Computed values

| Formula | Space group | Functional | Wavenumber of the lowest-lying optical phonon at the Brillouin zone centre (negative if imaginary) [cm⁻¹] |
|---|---|---|---|
| YTe | #187 | MACE-MPA-0 (machine-learned potential) | 135.2 |